Simulation summary

| crystal | space group | system | method | remark | a_iso(⁹¹Zr) [MHz] |
|---|---|---|---|---|---|
| baddeleyite (ZrO₂) | - | nearest-neighbor Ge_Zr–C_O pair, charge -1, spin 1/2, on the O site with 4 Zr at a mean 2.21 Å, about C1 symmetry, nucleus: Zr with 6 O at 2.07 to 2.29 Å and 1 C at 2.50 Å, 2.5 Å from the atom with the most spin | DD-PBE0 on HSE06 geometries | this charge is never the stable one; the isotropic part is numerically unsure by about 3 MHz; the isotropic part lacks core polarization | -8.97 |
| HfZrO4 | Pc | C on O's site next to N on O's site, polar orthorhombic phase, Hf and Zr in alternate (001) planes, charge 0, spin 1/2, on the O site with 2 Hf and 2 Zr at a mean 2.19 Å and the O site with 2 Hf and 2 Zr at a mean 2.19 Å, about C1 symmetry, nucleus: Zr with 6 O at 2.01 to 2.77 Å, 1 N at 2.17 Å and 1 C at 2.20 Å, 2.2 Å from the atom with the most spin | hybrid DFT (HSE06) | the isotropic part is numerically unsure by about 3 MHz; the isotropic part lacks core polarization | 8.66 |